Computed values

PbSnSSe (space group P2/m, No. 10) (-1.5% uniaxial strain along [100]) was studied in GAM (remark: without LO-TO splitting), where its maximum zone-center phonon frequency (no LO-TO splitting) equals 185 1/cm.

Within PBEsol, HfZr3O8 (space group Pm) is found to have a polycrystalline longitudinal sound velocity of 6.873 km/s, a transverse sound velocity vt of the polycrystalline aggregate of 3.534 km/s and an elastic Debye temperature θD of 548.7 K.